First-principles data

1. an interstitial O2 molecule in amorphous In-Zn oxide (In:Zn = 1:5): HSE06 (remark: a learned potential made the glass; not checked against measurements, and a related check on crystals missed; the sites that gave a value needn't be typical) standard deviation of the (0/-2) charge transition level across sites adjacent to voids 0.31 eV, standard deviation of the (0/-1) charge transition level across sites adjacent to voids 0.35 eV